Simulation summary

| formula | case | functional | remark | adsorption energy (negative if bound) [eV] |
|---|---|---|---|---|
| SiH2(NMe2)2 adsorbed on amorphous SiO2 with 4.1 OH per nm² | coverage 0.69 per nm², intact | RPBE-D3//r2SCAN+rVV10 | the same calculation in r2SCAN+rVV10 missed its lab check; one small patch, and a learned potential made the glass; the surface is metastable, as it has a lower form | -1.01 |